Calculated properties

A neutral Br interstitial in Cs2NbBr2I4 (I4/mmm) (36-atom cell, from the pure elements) was studied in PBEsol, where its formation energy E_f equals -0.1 eV. The neutral point defect O_i in ordered Ta0.5Nb1.5Co3Cu (Cm) (36-atom cell, from the pure elements) was studied in PBEsol, where its formation energy E_f equals -2.5 eV. Within PBEsol, the neutral point defect v_Ni in HfNi4Si2 (P42/mnm) (28-atom cell, from the pure elements) is found to have a formation energy E_f of 1.9 eV. Within N12, the neutral point defect v_La in La2O6RuSr (R-3) (30-atom cell, from the pure elements) (remark: doubtful: it includes the strain energy of another functional's geometry) is found to have a formation energy E_f of 8.2 eV. The neutral point defect B_Pd in BBa2Pd6Sb (C2/m) (30-atom cell, from the pure elements) was studied in r2SCAN, where its formation energy E_f equals 1.7 eV. Within SG4, the neutral point defect v_Se (next to 1 Cd and 3 Hg) in ordered Cd0.5Hg0.5S0.5Se0.5 (Cm) (32-atom cell, from the pure elements) (remark: doubtful: it includes the strain energy of another functional's geometry) is found to have a formation energy E_f of 1.6 eV. A neutral Ar interstitial in SnPtS4 (P3m1) (24-atom cell, from the pure elements) was studied in PET-MAD-S 1.6 (machine-learned potential) (remark: doubtful: it includes the strain energy of another functional's geometry), where its formation energy E_f equals 2.7 eV. The neutral point defect Si_C in AuC2Nb4Si (P-6m2) (32-atom cell, from the pure elements) was studied in HSE06 (remark: doubtful: it includes the strain energy of another functional's geometry), where its formation energy E_f equals 3.0 eV.